DFT results

Within HSE06 at r2SCAN's lattice, C on Si's site next to S on O's site in α-quartz SiO2 in P3221 (charge 0, C1 symmetry, local vibrational mode: the 2nd highest of 3, in a phonon gap) (remark: its lab check passed, but had no case like this; may lie within the host's longitudinal optical band) is found to have a vibrational frequency in the harmonic approximation of 934 1/cm.
Hydrogen at an interstitial site (H_i) in hexagonal boron nitride (at the measured lattice, charge -1, C3v symmetry, local vibrational mode: the only one, mainly a stretch of B-H) was studied in DFT-PBEsol, where its vibrational frequency in the harmonic approximation equals 2464 1/cm.
Within DFT-r2SCAN, the hydrogen-hydrogen pair (H_i–H_i) in corundum (aluminum(III) oxide) (charge +2, C1 symmetry, local vibrational mode: the 2nd highest of 6, mainly a stretch of O-H) (remark: rough, as the stretch pulls hard on its neighbours) is found to have a vibrational frequency in the harmonic approximation of 3216 1/cm, a harmonic vibrational frequency of the doubly deuterated defect (both H → D) of 2343 1/cm and a harmonic wavenumber after ¹⁶O → ¹⁸O isotopic substitution of one oxygen atom 0.99 Å from the defect's hydrogen of 3206 1/cm.
Within DFT-r2SCAN, the nitrogen-nitrogen pair (N_i–N_i) in monoclinic hafnium(IV) oxide (charge +4, Ci symmetry, local vibrational mode: the 3rd highest of 5, shared by the defect's N and N) (remark: its lab check passed, but had no case like this) is found to have a vibrational frequency in the harmonic approximation of 888 1/cm and a harmonic frequency with ¹⁵N substituted for ¹⁴N at both N atoms of the defect of 865 1/cm.
The phosphorus-hydrogen pair (P_Si–H_i) in β-trisilicon tetranitride in P63/m (charge 0, Cs symmetry, local vibrational mode: the 3rd highest of 3, mostly of atoms other than the defect's H, in a phonon gap) was studied in DFT-r2SCAN (remark: its lab check passed, but had no case like this), where its vibrational frequency in the harmonic approximation equals 801 1/cm and its harmonic vibrational frequency of the deuterated defect (H → D) equals 796 1/cm.
Within RPBE at r2SCAN's lattice, the gallium-carbon pair (Ga_Si–C_i) in diamond cubic elemental silicon (charge 0, C2v symmetry, local vibrational mode: the highest of 2) is found to have a harmonic frequency calculated in the 64-atom host supercell with one k-point of 955 1/cm.
Within RPBE, the oxygen-vacancy pair (O_S–v_S) in 2H-moly disulfide (2H polytype, at the measured lattice, charge 0, C3v symmetry, local vibrational mode: the highest of 2) is found to have a vibrational frequency in the harmonic approximation of 561 1/cm.
Within PBEsol at r2SCAN's lattice, the iron-hydrogen pair (Fe_Ga–H_i) in wurtzite gallium mononitride (charge +1, C3v symmetry, local vibrational mode: the 3rd highest of 3, mostly of atoms other than the defect's H, in a phonon gap) (remark: its lab check passed, but had no case like this) is found to have a vibrational frequency in the harmonic approximation of 463 1/cm.
Within DFT-r2SCAN, the aluminum-hydrogen pair (Al_C–H_i) in cubic diamond (carbon) (charge 0, Cs symmetry, local vibrational mode: the highest of 2, an asymmetric C-H-Al stretch) is found to have a vibrational frequency in the harmonic approximation of 2854 1/cm, a harmonic vibrational frequency of the deuterated defect (H → D) of 2084 1/cm and a harmonic vibrational frequency with carbon-13 substituted for carbon-12 at a neighbouring site 1.10 Å from the defect's hydrogen atom of 2849 1/cm.
The nitrogen-vacancy pair (N_O–v_Ga) in monoclinic gallium sesquioxide (charge +3, at a 4-fold site of Ga and a 3-fold site of O, C1 but nearly Cs symmetry, local vibrational mode: the highest of 3) was studied in HSE06 at r2SCAN's lattice (remark: its lab check passed, but had no case like this; the defect's name may not fit its relaxed structure), where its vibrational frequency in the harmonic approximation equals 1166 1/cm.
Within ωB97X-D3(BJ), gaseous ZrOI2 (name: diiodooxozirconium) is found to have a vibrational wavenumber in the harmonic approximation (mode 1 out of 6, lowest first) of 29 1/cm, a vibrational wavenumber in the harmonic approximation (mode 2 out of 6, lowest first) of 59 1/cm, a vibrational wavenumber in the harmonic approximation (mode 3 out of 6, lowest first) of 160 1/cm, a vibrational wavenumber in the harmonic approximation (mode 4 out of 6, lowest first) of 199 1/cm, a vibrational wavenumber in the harmonic approximation (mode 5 out of 6, lowest first) of 308 1/cm and a vibrational wavenumber in the harmonic approximation (mode 6 out of 6, lowest first) of 1012 1/cm.
Within ωB97X-D3(BJ), gaseous Zr(O)H2⁻ (doublet, anion of: dihydridooxozirconium) is found to have a vibrational wavenumber in the harmonic approximation (mode 1 out of 6, lowest first) of 329 1/cm, a vibrational wavenumber in the harmonic approximation (mode 2 out of 6, lowest first) of 486 1/cm, a vibrational wavenumber in the harmonic approximation (mode 3 out of 6, lowest first) of 540 1/cm, a vibrational wavenumber in the harmonic approximation (mode 4 out of 6, lowest first) of 919 1/cm, a vibrational wavenumber in the harmonic approximation (mode 5 out of 6, lowest first) of 1352 1/cm and a vibrational wavenumber in the harmonic approximation (mode 6 out of 6, lowest first) of 1428 1/cm.
Within HSE06 at r2SCAN's lattice, Al on Zn's site next to interstitial O in InGaZnO4 in P2/m (Ga and Zn ordered in rows, charge +1, C1 symmetry, local vibrational mode: the 3rd highest of 4) (remark: its lab check passed, but had no case like this; may lie within the host's longitudinal optical band) is found to have a vibrational frequency in the harmonic approximation of 718 1/cm.
Within HSE06 at r2SCAN's lattice, the yttrium-hydrogen pair (Y_Hf–H_i) in ordered Hf0.5Zr0.5O2 in Pc (polar orthorhombic phase, Hf and Zr in alternate (001) planes, charge 0, C1 symmetry, local vibrational mode: the highest of 2, mainly a stretch of O-H) is found to have a vibrational frequency in the harmonic approximation of 3661 1/cm.
Interstitial Si in 4H-SiC in P63mc (4H polytype, charge 0, Cs symmetry, local vibrational mode: the highest of 4 found about its light atoms, mainly a stretch of C-Si) was studied in DFT-r2SCAN (remark: further local modes may be missing), where its vibrational frequency in the harmonic approximation equals 1031 1/cm and its harmonic LVM frequency ω with ³⁰Si instead of ²⁸Si as the defect Si atom equals 1027 1/cm.
Within PBEsol at r2SCAN's lattice, the nitrogen-hydrogen pair (N_O–H_i) in monoclinic zirconium(IV) oxide (charge +2, at a 3-fold site of O, C1 symmetry, local vibrational mode: the highest of 3, mainly a stretch of N-H) is found to have a vibrational frequency in the harmonic approximation of 3230 1/cm.
Within ωB97X-D3(BJ), gaseous AsHBr (name: bromohydridoarsenic) is found to have a vibrational wavenumber in the harmonic approximation (mode 1 out of 3, lowest first) of 322 1/cm, a vibrational wavenumber in the harmonic approximation (mode 2 out of 3, lowest first) of 768 1/cm and a vibrational wavenumber in the harmonic approximation (mode 3 out of 3, lowest first) of 2235 1/cm.
The band of the C-H stretch of CH3 bonded to three Ru (one mode per cell) at the reacting site before the step Me* + H* → CH4 (earlier: CH4 dissociates at a bond to H) on adsorbate-free Ru(0001) (lateral cell size 1.0 nm²) was studied in rev-vdW-DF2 (remark: such values missed their lab check in r2SCAN+rVV10), where its vibrational frequency in the harmonic approximation equals 2849 1/cm.
A gain peak (mostly the Ge-H stretch of GeH bonded to three Ge) in the infrared difference spectrum (after less before, reacting groups only, field normal to the surface, 20 cm-1 line width) of the step O-H* + MoO2Cl2 → O-MoO2Cl* + HCl on Ge(100)-(2×1) with coadsorbed OH and H (one pair per dimer, all OH along one edge of the dimer row) (lateral cell size 1.3 nm²) was studied in r2SCAN+rVV10 (remark: the product may have lower forms), where its vibrational frequency in the harmonic approximation equals 2097 1/cm.
Al on Y's site next to interstitial H in cubic Y2O3 in Ia-3 (charge +1, C1 symmetry, local vibrational mode: the 6th highest of 6, mainly a stretch of O-Al) was studied in DFT-r2SCAN (remark: its lab check passed, but had no case like this; the structure may be metastable in r2SCAN; may lie within the host's longitudinal optical band), where its vibrational frequency in the harmonic approximation equals 632 1/cm.
Within DFT-r2SCAN, the hydrogen-nitrogen pair (H_i–N_i) in 2H-aluminium nitride (charge 0, C1 symmetry, local vibrational mode: the 4th highest of 4, a bend or wag of H across its bond to N) is found to have a vibrational frequency in the harmonic approximation of 975 1/cm and a ν̃_harm (¹⁴N → ¹⁵N at the defect's N) of 975 1/cm.